| crystal | symmetry | system | theory | ideal tensile strength [GPa] | tensile strain at the peak stress [%] |
|---|---|---|---|---|---|
| Ta2Te | P4/nmm, #129 | along: 0 0 1 | r2SCAN+D4 | 1.9 | 8 |
| HfZr2Rh3 | Immm, #71 | along: 0 0 1 | r2SCAN+rVV10 | 18.0 | 20 |